According to GGA-PBEsol, Pd randomly substituted for Rh in Rh (space group Fm-3m) (25.0 per 100 lattice sites) has a shortest distance from Pd to the nearest Pd of 2.67 Å, a shortest distance from Pd to the nearest Rh of 2.63 Å and a shortest distance from Rh to the nearest Rh of 2.61 Å.